one-shot HSE06 on r²SCAN+rVV10 orbitals and geometries predicts that a free-standing (101) film of 8 cation layers cut from non-polar orthorhombic (Pbcn) HfO2 (indexed on a 4.9 × 5.7 × 5.2 Å cell, with 2 H2O taken up on each face per 41 Å² cell) (remark: the same calculation in r2SCAN+rVV10 missed its lab check; the bare film is only metastable) has a total-energy change on adsorption per H₂O added to the pristine slab (negative if stabilizing) of -1.649 eV.

r²SCAN+rVV10 gives a vacuum-separated Hf₀.₅Zr₀.₅O₂ (001) slab containing 6 cation planes and constructed from the non-centrosymmetric orthorhombic structure (space group Pca2_1) (c-axis polarization, plane-by-plane Hf/Zr alternation, 1 extra F⁻ on the + surface and as many F in place of O on the − surface per 26 Å² cell) (remark: not checked against measurements; rough, as the bare film leaves this phase) a ΔE_rxn per surface charge pair for bare slab + HF → modified slab + H₂O of -1.682 eV.

PBEsol on r²SCAN+rVV10 geometries gives a free-standing (111) film of 5 cation layers cut from polar orthorhombic (Pca21) ZrO2 (polar axis c, at -1.5% biaxial strain, with 1 × (OH⁻ added on the positive face and H⁺ added on the negative face) per 44 Å² cell) (remark: not checked against measurements; the bare film is only metastable) a formation energy per pair of surface charges from the clean film and H₂O (negative when energetically favoured) of -2.257 eV.